Calculations on an O atom (bonded to 1 In and 2 Ga; 2.72 Å from the defect) at an O vacancy holding one H (charge -1; as H on metal; the missing O was bonded to 2 In, 1 Ga and 1 Zn; nearest metals Zn at 1.9 Å, Ga at 2.0 Å, In at 2.6 Å, In at 2.8 Å and Ga at 3.2 Å) in amorphous InGaZnO4 of low density (5.53 g/cm³) with r²SCAN (remark: not checked against measurements; a learned potential made the glass; metals trap two of the electrons, and in HSE06 such forms are almost never as stable as charge +1; without the cell's charged background, about 0.2 eV higher per unit of positive charge; with the core hole its sign may differ) yield an initial-state O 1s core-level shift (CLS) from the mean O binding energy in the defect-free film of 0.60 eV and a ΔEB(O 1s, initial state) with respect to the same site in the defect-free cell of 0.11 eV.